compound & symmetry & case & method & remark & result \\
\hline
ZrO2 with the monoclinic P21/c structure, B acceptors on 12.5% of the cation sublattice, O-site vacancies (3.12%) providing charge compensation & - & fully relaxed Zr28B4O62 supercell, one special quasi-random structure & DFT-HSE06 & not checked against measurements & minimum pseudocubic lattice parameter 5.156 angstrom; intermediate-length cell edge in the pseudocubic setting 5.164 angstrom; maximum pseudocubic lattice parameter 5.300 angstrom \\
decomposition of surface-bound SiH2Cl to surface-bound SiHCl and hydrogen adatom on Rh(211) & - & - & r2SCAN+rVV10//rev-vdW-DF2 & the same calculation in rev-vdW-DF2 missed its lab check; a bond is so stretched that an adsorbate may be little more than its pieces; the slab's lower magnetic state isn't used & E_TS − E_IS, with the adsorbed reactant as initial state 0.01 eV \\
CH3NC(CH3)NCH2 ligand detachment from Rh(CH3NC(CH3)NCH2)(CO)2* to give Rh(CO)2* and CH3NC(CH3)NCH2* on the Al/Rh termination of RhAl(110) & - & - & r2SCAN+rVV10//rev-vdW-DF2 & this method puts whole depositions too far uphill & reaction energy for separately adsorbed reactants and products -0.67 eV \\
the reaction WO((CH3)3CN)* → W((CH3)3CN)* + O* on W(110) & - & - & harmonic transition-state theory on rev-vdW-DF2 & this method missed its lab check on barriers; the saddle has no imaginary mode on a rigid slab; the barrier may be too low, as DFT didn't follow the whole path & log₁₀ of the forward rate constant k_f (s⁻¹) at 200 °C 1.8; log₁₀ of the forward rate constant k_f (s⁻¹) at 300 °C 3.6; log₁₀ of the forward rate constant k_f (s⁻¹) at 400 °C 4.9 \\
the reaction Ir(cyclo[C(CHCH3)CHCHCHCH])* → Ir* + cyclo[C(CHCH3)CHCHCHCH]* on Ir(111) & - & - & RPBE//rev-vdW-DF2 & this method puts whole depositions too far uphill & reaction energy for separately adsorbed reactants and products 0.49 eV \\
fourth intermediate in the aqueous cleavage of the Si-N bond of Si(NH2)2F-NHSiH3 (a cluster model of silicon nitride) by HF & - & 6 further explicit waters, etchant at 1 mol/L, associative path; at this point: adduct & ωB97M-V/SMD//B3LYP-D4 & - & Wiberg bond index (WBI) for the Si-N bond to the departing group 0.62; IAO partial charge of the central Si 1.84 e; partial charge on the leaving nitrogen from intrinsic atomic orbital analysis -1.16 e; Wiberg bond index of the newly formed Si–O bond 0.58 \\
gaseous PtOCl⁻ & - & triplet, anion of: chlorooxoplatinum & ωB97X-D3(BJ) & - & interatomic distance d(Pt-O) 1.775 angstrom; interatomic distance d(Pt-Cl) 2.288 angstrom; Cl–Pt–O interatomic angle 180 degrees \\
hexagonal NbSi2 & P6222 & Nb randomly substituted for Si, 3.2 defects per 100 lattice sites, i.e. 5% of the Si sublattice, static lattice, directionally averaged & LDA + Kubo-Greenwood on PBEsol geometries & not checked against measurements & residual electrical resistivity 128 μΩ cm; residual resistivity per unit defect concentration 40 μΩ cm per % of sites \\
monoclinic P21/c HfO2 with 6.25% Al substitution on the cation sublattice and, on the O sublattice, 1.56% charge-compensating plus 3.12% uncompensated vacancies & - & fully relaxed Hf30Al2O61 supercell, one special quasi-random structure & DFT-r2SCAN & not checked against measurements & average clamped static dielectric constant 17.3; mean optical dielectric constant 4.75; lowest principal static dielectric constant at constant strain 14.5; intermediate principal low-frequency dielectric constant at constant strain, ionic plus electronic 17.7; ε_max^S (static, largest principal value) 19.6 \\
pristine TiN(100) against an amorphous SiO2 surface carrying 4.1 OH groups per nm² & - & initial uptake of WF6 with no inhibitor, under 10 Pa of precursor & transition-state theory on rev-vdW-DF2//r2SCAN+rVV10 (no better than guessing on published processes) & this method missed its lab check on sticking probabilities; first steps on ideal surfaces, not a film's selectivity; one patch of a glass that a learned potential made; the slab has a lower form; this approach missed its lab check on selectivity; uptake on TiN(100) may be too high & log10 of the uptake rate on TiN(100) over that on SiO2 at 250 °C 7.2; log10 of the uptake rate on TiN(100) over that on SiO2 at 400 °C 6.7; log10 of the uptake rate on TiN(100) over that on SiO2 at 550 °C 6.4 \\
α-cristobalite SiO2(101) with 4.9 single silanols per nm² & - & etch step (*O)2SnF2 + HF(g) → (*O)SnF3···*OH (HF adding across the Sn-O back bond; once the site has reacted with 1 HF; Sn in place of the reacting Si atom; the site also has a dative bond to *OH), 1.63 nm² cell & r2SCAN+rVV10 & - & dipole change Δμ per cell along the outward surface normal (adsorbed-product state minus starting surface) -0.18 e Å \\
reaction AlCpI2* → AlI2* + (Cp)* on Al-terminated Al3Ta(110) & - & - & rev-vdW-DF2 & this method missed its lab check & E_TS − E_IS, with the adsorbed reactant as initial state 0.48 eV; E_TS − E(gas-phase reactant) -2.13 eV \\
gaseous PtH & - & name: platinum monohydride & B2GP-PLYP-D3(BJ)//ωB97X-D3(BJ) & not checked against measurements; includes a large, rough spin-orbit shift & vertical first electron affinity 1.46 eV; EA_ad 1.46 eV; VDE (anion) 1.46 eV \\
gas-phase dissociation TeMe → Te + CH3 & - & - & B2GP-PLYP-D3(BJ)//ωB97X-D3(BJ) & not checked against measurements & D_0 2.19 eV \\
gas-phase dissociative electron attachment e⁻ + HfCl(NMe2)3 → Hf(NMe2)3 + Cl⁻ & - & - & B2GP-PLYP-D3(BJ)//ωB97X-D3(BJ) & not checked against measurements & thermodynamic threshold energy at 0 K 2.21 eV \\
wurtzite GaN with Sc on 16.7% of the cation sites & - & (0001) film at 0% biaxial strain, one quasi-random Ga40Sc8N48 cell, single domain & DFT (LDA) & the same calculation in r2SCAN+rVV10 missed its lab check & effective d33 of a film clamped by its substrate, along the film normal 3.98 pm/V \\
monoclinic ordered In0.125Al0.875N & Cm & Ni-on-Al substitution (NiAl), ordered alloy, substitution at a 2a site surrounded by 4 nitrogen atoms on average 1.91 Å away, with nickel and aluminum chemical potentials of -0.6 and -3.06 eV referenced to the pure elements & r2SCAN with HSE06 band edges & not converged with the cell's size; not checked against measurements & defect formation energy of the +2 charge state for E_F at the valence band edge 1.74 eV \\
SiH3SiH2* → SiH3* + SiH2* on Si-terminated IrSi(011) (b < a < c) & - & - & harmonic transition-state theory on r2SCAN+rVV10//rev-vdW-DF2 & the same calculation in rev-vdW-DF2 missed its lab check on barriers; an adsorbate has partly split; further bonds break past the saddle & log₁₀ of the forward rate constant k_f (s⁻¹) at 200 °C 5.6; log₁₀ of the forward rate constant k_f (s⁻¹) at 300 °C 6.8; log₁₀ of the forward rate constant k_f (s⁻¹) at 400 °C 7.7 \\
interstitial H in a stack of monoclinic HfO2(001) between TiN(111) electrodes & - & 8.2 Å from the electrode's outer plane at interface 1, in the monoclinic HfO2, 6.3×10¹³ per cm² & DFT-r2SCAN & one site in one model & Bader electrons gained by the electrode from the defect -0.01; length of the shortest bond formed by the H atom, with Hf 1.94 angstrom; QTAIM atomic charge of H -0.54 e \\
the gas-phase reaction Al(EtCp)Cl2 → AlHCl2 + cyclo[C(CHCH3)CHCHCHCH] & - & - & r2SCAN-D4//PBE0-D3(BJ) & not checked against measurements & reaction enthalpy Δ_rH at T = 298 K 191.1 kJ mol⁻¹ \\
hydroxyl-terminated α-Al2O3(0001), 15.3 bridging OH per nm² & - & reaction O-AlMe2* + H2O2 → O-AlMe(OMe)* + H2O (oxidant's insertion; following O-H* + AlMe3 → O-AlMe2* + CH4; the grafted Al is bonded to one O and one OH of the surface), in-plane supercell area 1.37 nm² & transition-state theory on rev-vdW-DF2//r2SCAN+rVV10 & not checked against measurements & common logarithm of the barrier-crossing frequency per free site, in s⁻¹, from the gas at 1 Torr and 400 °C 4.8; log10 of the rate coefficient in s⁻¹ for crossing the barrier out of the adsorbed state at 100 °C 11.4; log10 of the rate coefficient in s⁻¹ for crossing the barrier out of the adsorbed state at 200 °C 11.9 \\
perovskite (SrTiO3)_4 containing 1 substitutional Hf at Ti positions & - & (001) film, +3% epitaxial strain, P2 structure, pseudocubic cell with a ≤ b & DFT (LDA) & the same calculation in PBEsol on the r2SCAN+rVV10 structure missed its lab check; for one orientation of the dopants; its symmetry isn't settled & clamped-ion permittivity ε_∞,a 5.27; ε_∞ along b 5.27; high-frequency dielectric constant along c 5.54 \\
gas-phase dissociative ionization e⁻ + GeH3Et → GeH2Et + H⁺ + 2 e⁻ & - & - & B2GP-PLYP-D3(BJ)//ωB97X-D3(BJ) & not checked against measurements & thermodynamic threshold energy at 0 K 17.11 eV \\
amorphous InGaZnO_x (In/Ga/Zn molar ratio 3/1/2) & - & O atom (neighbours Zn at 1.99 Å (which has 4 O), Zn at 2.01 Å (5 O), In at 2.08 Å (6 O), Zn at 2.10 Å (5 O); H at 2.04 Å; 2.04 Å from the defect) at interstitial H (charge 0; as H on metal; nearest metals Zn at 1.7 Å, Zn at 1.9 Å, Zn at 2.7 Å, In at 3.0 Å and Zn at 3.1 Å) & HSE06 on r2SCAN geometries & a learned potential made the glass; the structure isn't a minimum in HSE06; this form is never the stable one in HSE06 & isotropic component of the ¹⁷O hyperfine tensor -76.0 MHz; smallest-magnitude principal value of the ¹⁷O hyperfine tensor -56.0 MHz; principal ¹⁷O hyperfine coupling constant of intermediate magnitude -56.0 MHz; oxygen-17 principal hyperfine parameter A of largest magnitude -116 MHz \\